Simulation summary

Pm-3m ZrRu(110) on P6/mmm NdGa2(0001) | r2SCAN+rVV10 | separation work: 3.21 J/m^2 | minimum atom–atom distance between film and substrate: 2.52 Å | Φ(ZrRu) − Φ(NdGa2): -0.128 eV
P3121 B2O3(01-11) on Cmc21 BaMgF4(010) | r2SCAN+rVV10 | separation work: 0.469 J/m^2 | minimum atom–atom distance between film and substrate: 1.51 Å | interfacial dipole energy: 0.987 eV
Pm-3m YAg(100) on P43212 ZnP2(001) | r2SCAN+rVV10 (remark: this method failed a lab check: work of separation) | separation work: 2.17 J/m^2
I4/mmm In(101)/P63/mmc AlTi4N3(0001) interface, fit 2 | r2SCAN+rVV10 | separation work: 2.89 J/m^2 | minimum atom–atom distance between film and substrate: 2.75 Å | Φ(In) − Φ(AlTi4N3): -0.956 eV
Im-3m Li(110)/Pnma Sr3SiO(100) interface | r2SCAN+rVV10 (remark: this method failed a lab check: work of separation) | separation work: 0.640 J/m^2
Au(111)–SiO2(110) (rutile type) interface | r2SCAN+rVV10 (remark: this method failed a lab check: a work of adhesion's change between two substrates) | ideal work of separation (W_sep): 0.600 J/m^2 | work of adhesion (capped at twice the metal surface energy): 0.599 J/m^2 | wetting angle: 121 degrees; vs experiment: Au on SiO2: work of adhesion 0.246 J/m² (1373 K, liquid metal, in high vacuum, sessile drop)
I41/amd ThCl4(001)/F-43m YNiSb(100) interface | r2SCAN+rVV10 | separation work: 0.789 J/m^2 | minimum atom–atom distance between film and substrate: 2.22 Å | interfacial dipole energy: 0.347 eV
Pm-3m CsAu(110)/Pm-3m BaSnO3(110) interface | r2SCAN+rVV10 | separation work: 1.10 J/m^2 | minimum atom–atom distance between film and substrate: 2.88 Å | interfacial dipole energy: -2.07 eV
Pm-3m YZn(110) on F-43m SiC(110) | r2SCAN+rVV10 (remark: this method failed a lab check: work of separation) | separation work: 3.08 J/m^2
P-3m1 Ho2O2Se(0001)/P-421m BaSe3(100) interface, fit 2 | r2SCAN+rVV10 | separation work: 0.343 J/m^2 | minimum atom–atom distance between film and substrate: 2.55 Å | interfacial dipole energy: -0.154 eV
Fm-3m Pt(100)/Fd-3m YPt2(111) interface, fit 4 | r2SCAN+rVV10 | separation work: 4.88 J/m^2 | minimum atom–atom distance between film and substrate: 2.62 Å | Φ(Pt) − Φ(YPt2): 2.04 eV
Fm-3m Co(100)/Fm-3m TaN(100) interface | r2SCAN+rVV10 | separation work: 2.76 J/m^2 | minimum atom–atom distance between film and substrate: 2.26 Å | Φ(Co) − Φ(TaN): 1.29 eV
Fm-3m Cu(100)/Fm-3m LaN(100) interface | r2SCAN+rVV10 (remark: this method failed a lab check: work of separation) | separation work: 1.59 J/m^2
Pm-3m ThRh3(100)/P4/nmm Ta2Se(001) interface | r2SCAN+rVV10 | separation work: 1.71 J/m^2 | minimum atom–atom distance between film and substrate: 2.35 Å | Φ(ThRh3) − Φ(Ta2Se): 0.977 eV
Fm-3m Pd(100)/I41/amd TiO2(101) interface, fit 3 | r2SCAN+rVV10 (remark: this method failed a lab check: work of separation) | separation work: 1.10 J/m^2
Im-3m Li(110)/P6/mmm TaB2(10-12) interface, fit 4 | r2SCAN+rVV10 | separation work: 2.53 J/m^2 | minimum atom–atom distance between film and substrate: 2.18 Å | Φ(Li) − Φ(TaB2): -1.78 eV